Simulation summary

## reaction Ir(MeCp)(chd)(g) + 12 (CH3)2NNH2(g) → Ir(s) + 12 CH3NCH2(g) + 12 HCN(g) + 39/2 H2(g), chd: 1,3-cyclohexadiene
rev-vdW-DF2 results
remark: this method missed its lab check, putting depositions too far uphill
E_elec(products) − E_elec(reactants): 21.53 eV
free energy change of the reaction at 200 °C, 1 bar of each gas: -5.54 eV
free energy change of the reaction at 300 °C, 1 bar of each gas: -9.99 eV
free energy change of the reaction at 400 °C, 1 bar of each gas: -14.50 eV

## gas-phase reaction BHCl2 → BCl2 + H
RPBE//PBE0-D3(BJ) results
remark: not checked against measurements
reaction enthalpy at 298 K: 405.9 kJ/mol

## amorphous SiO2 with a surface OH density of 4.1 nm⁻², C atom (bonded to 2 H, C and Al; one of 3 alike) of intact adsorbed AlEt3, coverage 0.69 × 10¹⁴ cm⁻²
PBEsol ΔSCF on r²SCAN+rVV10 geometries results
remark: not checked against measurements; one small patch, and a learned potential made the glass; the surface is metastable, as it has a lower form; at best metastable, as a reacted form is lower
XPS chemical shift of C 1s with respect to C bound to 2 H, C and Al in gaseous triethylaluminium: -1.01 eV

## dissociation of adsorbed Si3H8 into adsorbed SiH3SiH2SiH2 and H on the Si-terminated (111) surface of C54-phase TiSi2 with 8.8 preadsorbed Si atoms per nm², lateral cell area: 1.36 nm²
RPBE//rev-vdW-DF2 results
remark: the reactant is unbound in this method, so this means little
transition-state energy relative to the adsorbed reactant: 0.94 eV